Computed values

## tetragonal YCoGe (space group P4/nmm, #129)
DFT (r2SCAN) results
ΔHf: -0.65 eV per atom

## tetragonal Zr4BN (space group P-4m2, #115)
DFT (r2SCAN) results
ΔHf: -0.86 eV per atom

## tetragonal Be2NF (space group P-4m2, #115)
r2SCAN+rVV10 results
ΔHf: -1.93 eV per atom

## trigonal Hf2(CN2)N2 (space group P-3m1, #164)
hybrid DFT (HSE06) results
ΔHf: -1.17 eV per atom

## Ba2Pa2Hf2SbN6 (space group I4/mmm)
r2SCAN+rVV10 results
ΔHf: -1.69 eV per atom

## orthorhombic Rb2CuVS4 (space group Fddd, #70)
r2SCAN+rVV10 results
ΔHf: -1.20 eV per atom

## monoclinic MnAg3Au2 (space group C2/m, #12)
DFT (r2SCAN) results
ΔHf: -0.11 eV per atom

## triclinic Y6ZrTe8 (space group P-1, #2)
DFT (r2SCAN) results
ΔHf: -1.50 eV per atom

## orthorhombic lithium gallate (space group Pmc21, #26)
r2SCAN+rVV10 results
ΔHf: -2.24 eV per atom

## rhombohedral K6YZr4Se10 (space group R-3m, #166)
r2SCAN+rVV10 results
ΔHf: -1.57 eV per atom

## monoclinic SrBiTiO3F3 (space group Pc, #7)
r2SCAN+rVV10 results
ΔHf: -3.18 eV per atom

## cubic Sr3PbSe4 (space group I-43m, #217)
r2SCAN+rVV10 results
ΔHf: -1.95 eV per atom